- Gd3InO6 in R-3: r2SCAN energy above hull 8 meV/atom, cohesive energy 6.40 eV/atom, density 7.53 g/cm³
- Mn3Al2Si3 in P-1: r2SCAN rms displacement at 298 K (Mn, a) 0.063 Å, rms displacement at 298 K (Mn, b) 0.065 Å, rms displacement at 298 K (Mn, c) 0.065 Å, rms displacement at 298 K (Al, a) 0.084 Å, rms displacement at 298 K (Al, b) 0.075 Å, rms displacement at 298 K (Al, c) 0.106 Å
- Sc2S3-type lutetium(III) selenide: r²SCAN+rVV10 mean phonon frequency (Lu) 103 cm-1, mean phonon frequency (Se) 148 cm-1
- Ta5N6 (tantalum nitride) in P6_3/mcm, no. 193, T = 300 K: r2SCAN median free path (heat carriers) 41 nm, median speed (heat carriers) 2.5 km/s, median lifetime (heat carriers) 18 ps
- Zn2Ni3O8 in P63mc, at 300 K: r²SCAN+U frequency below which heat is carried (50%) 77 cm-1, frequency below which heat is carried (90%) 247 cm-1
- CoO8S2 in C2/m, no. 12: r²SCAN+U+rVV10 mean phonon frequency (Co) 332 cm-1, mean phonon frequency (S) 623 cm-1, mean phonon frequency (O) 513 cm-1
- iridium pernitride in P2_1/c, no. 14: r2SCAN mean on site force constant (Ir) 640 N/m, mean on site force constant (N) 406 N/m
- pyrochlore terbium titanate, conduction electrons: HSE06 Seebeck coefficient at 300 K (doping 1e+18 per cm³) -545 μV/K, Seebeck coefficient at 300 K (doping 1e+19 per cm³) -349 μV/K, Seebeck coefficient at 300 K (doping 1e+20 per cm³) -170 μV/K, Seebeck coefficient at 300 K (doping 1e+21 per cm³) -83 μV/K